DFT results

tetragonal RuPt in P4/mmm by v2-sregTM → density of states N(E) averaged over approximately EF ± 0.2 eV 1.406 states/eV per atom, mean carrier speed at the Fermi energy 4.827 10⁵ m/s
orthorhombic WV3N4 in Pmm2, lattice parameters set to WMo3N4 values by LDA+SOC → density of states N(E) averaged over approximately EF ± 0.2 eV 0.438 states/eV per atom
cubic Mg3ZrIr4 in Im-3m by LDA → density of states N(E) averaged over approximately EF ± 0.2 eV 0.312 states/eV per atom
LaNiAs in P63/mmc by LDA → density of states N(E) averaged over approximately EF ± 0.2 eV 0.412 states/eV per atom
Si2TiS3Se3 in P3m1 by optPBE-vdW → density of states N(E) averaged over approximately EF ± 0.2 eV 0.103 states/eV per atom
orthorhombic Ge7C3 in Imm2 by r2SCAN+rVV10+SOC → density of states N(E) averaged over approximately EF ± 0.2 eV 0.086 states/eV per atom
Sc2SeTe2 in R-3m by optB86b-vdW → density of states N(E) averaged over approximately EF ± 0.2 eV 0.076 states/eV per atom
Cu2ZrP2 in P-3m1, +3% uniaxial strain along [0001] by r2SCAN → density of states N(E) averaged over approximately EF ± 0.2 eV 0.143 states/eV per atom, strain energy 8.323 meV per atom, axial stress under uniaxial loading (tensile positive) 5.666 GPa
tetragonal Ti2WIn in P4/mmm by MS2 → density of states N(E) averaged over approximately EF ± 0.2 eV 0.607 states/eV per atom, mean carrier speed at the Fermi energy 3.576 10⁵ m/s
cubic PdNiIn2 in Fm-3m by HISS+SOC → density of states N(E) averaged over approximately EF ± 0.2 eV 0.270 states/eV per atom, mean carrier speed at the Fermi energy 12.78 10⁵ m/s
tetragonal BaCaGa in I4mm by HSE06 → density of states N(E) averaged over approximately EF ± 0.2 eV 0.685 states/eV per atom, mean carrier speed at the Fermi energy 4.492 10⁵ m/s
tetragonal ZrHf2Ru3 in P4/mmm, lattice parameters set to ZrTi2Ru3 values by WC → density of states N(E) averaged over approximately EF ± 0.2 eV 0.256 states/eV per atom
trigonal Hf2TiTe6 in P-3m1, (0001)-plane biaxial strain: +2% by vdW-DF2 → density of states N(E) averaged over approximately EF ± 0.2 eV 0.364 states/eV per atom
AgBrCl in P21/m, +2% uniaxial strain along [010] by rVV10 → density of states N(E) averaged over approximately EF ± 0.2 eV 0.698 states/eV per atom, strain energy 1.263 meV per atom, axial stress under uniaxial loading (tensile positive) 0.784 GPa
cubic tetranickel nitride in Pm-3m, +2.4% (001) biaxial strain, out-of-plane dimension fixed by optB88-vdW+SOC → density of states N(E) averaged over approximately EF ± 0.2 eV 1.686 states/eV per atom, largest on-site spin moment 0.642 μB, maximum absolute site-resolved orbital moment m_orb 0.105 μB
tetragonal iron platinum in P4/nmm by PBEsol+SOC → density of states N(E) averaged over approximately EF ± 0.2 eV 0.847 states/eV per atom, largest on-site spin moment 2.747 μB, maximum absolute site-resolved orbital moment m_orb 0.067 μB; vs measured: FePt (CuAuI type, P4/mmm): ordered moment 2.8 μB (for Fe, 300 K, atomically ordered)
tetragonal YScGa2N4 in P4/mmm by revTPSS → density of states N(E) averaged over approximately EF ± 0.2 eV 0.099 states/eV per atom
L12 FePd3 in Pm-3m, (110)-plane biaxial strain: +3% by WC → density of states N(E) averaged over approximately EF ± 0.2 eV 0.904 states/eV per atom, mean carrier speed at the Fermi energy 2.930 10⁵ m/s, electron spin polarization in an energy window around EF -48.43 %, largest on-site spin moment 3.345 μB; vs measured: unstrained FePd3 (Cu3Au type, Pm-3m): ordered moment 2.73 μB (for Fe, 300 K, neutron diffraction and magnetization)
tetragonal Mg2TaIn in P4/mmm by PBEsol → density of states N(E) averaged over approximately EF ± 0.2 eV 0.406 states/eV per atom, mean carrier speed at the Fermi energy 4.856 10⁵ m/s, Voigt–Reuss–Hill shear modulus 56.84 GPa, Hill Young's modulus EH 140.2 GPa, C11 149.1 GPa, C12 76.47 GPa
Cr2Pt3 in I4/mmm, on the lattice of V2Pt3 by LDA → density of states N(E) averaged over approximately EF ± 0.2 eV 1.112 states/eV per atom, largest on-site spin moment 0.000 μB
rhombohedral Ga5N2P2Sb in R3m by HSEsol (remark: doubtful) → density of states N(E) averaged over approximately EF ± 0.2 eV 0.130 states/eV per atom
monoclinic Li2WOF5 in Cm by MVS → density of states N(E) averaged over approximately EF ± 0.2 eV 0.592 states/eV per atom
rhombohedral In3Al2P4Sb in R3m by LDA → density of states N(E) averaged over approximately EF ± 0.2 eV 0.071 states/eV per atom
L10 AuCu in P4/mmm, +1% uniaxial strain along [100] by HSE06 → density of states N(E) averaged over approximately EF ± 0.2 eV 0.198 states/eV per atom, mean carrier speed at the Fermi energy 12.81 10⁵ m/s, axial stress under uniaxial loading (tensile positive) 1.627 GPa
cubic La6Al2O in Fm-3m by r2SCAN → density of states N(E) averaged over approximately EF ± 0.2 eV 0.911 states/eV per atom
hexagonal ZrGa2 in P6/mmm by HSE06 → density of states N(E) averaged over approximately EF ± 0.2 eV 0.137 states/eV per atom
orthorhombic Pd4ZnCuAl2 in Cmmm by LDA → density of states N(E) averaged over approximately EF ± 0.2 eV 0.301 states/eV per atom
cubic ScZrMo4 in F-43m by r2SCAN → density of states N(E) averaged over approximately EF ± 0.2 eV 0.717 states/eV per atom, direction-averaged Drude plasma frequency 4.960 eV, (ρλ)_avg over directions 10.58 10⁻¹⁶ Ω m²
HfPtZn in Cmcm by r2SCAN+D3(BJ)+SOC → density of states N(E) averaged over approximately EF ± 0.2 eV 0.363 states/eV per atom
tetragonal BeCu2 in I4/mmm, lattice parameters set to BeAu2 values by r2SCAN → density of states N(E) averaged over approximately EF ± 0.2 eV 0.319 states/eV per atom, mean carrier speed at the Fermi energy 9.057 10⁵ m/s, direction-averaged Drude plasma frequency 7.605 eV, intraband plasma energy for polarisation parallel to the basal plane 7.622 eV, bare c-axis plasma frequency ωp,c 7.570 eV, (ρλ)_avg over directions 8.657 10⁻¹⁶ Ω m²
rhombohedral ZnPbAs2 in R3m by LDA → density of states N(E) averaged over approximately EF ± 0.2 eV 0.148 states/eV per atom
MoNiGe in P-6m2 by SCAN+rVV10 → density of states N(E) averaged over approximately EF ± 0.2 eV 0.961 states/eV per atom, mean carrier speed at the Fermi energy 2.648 10⁵ m/s